Simulation summary

beta-lanthanum / DFT-r2SCAN / formation energy from the elements 0.01 eV atom⁻¹